Calculated properties

According to HSE06, Cd migration by the vacancy mechanism in ZnO (wurtzite, on Zn's site, paired with a vacancy of Zn, charge -2) (remark: this method missed its lab check) has a migration barrier (in all three dimensions) of 1.13 eV.
At the r²SCAN level, the Ba₄Sn₃O₁₀ (105) surface (#139) (top layer a half layer of Ba₂O, then O) shows a tensile surface stress averaged over directions of 0.1 N/m.